We ran MACE-MPA-0 (machine-learned potential) on a neutral vacant Mo site (site 1 of 2) in WMo2VTe8 (space group P3m1) (36-atom cell, μ_i = μ_i(pure element)) (remark: doubtful: it includes the strain energy of another functional's geometry) and found that its formation energy is 2.11 eV.
We ran DFT (PBEsol) on Tl2WCl4Br2 (space group C2/m) (remark: without LO-TO splitting) and found that its ω_max(Γ) is 339 cm⁻¹.
We ran DFT (PBEsol) on a neutral vacant Zr site in Zr3IrGa5 (space group P31m) (cell size N_atoms = 27) and found that its mean density of states in a window of roughly ±0.4 eV centred on E_F is 0.348 states/eV per atom.
We ran DFT (PBEsol) on Tl substituting for Hg in HgZnSn2Sb4 (space group I-4) (20% Tl) and found that its calculated HOMO-LUMO gap is 0.000 eV.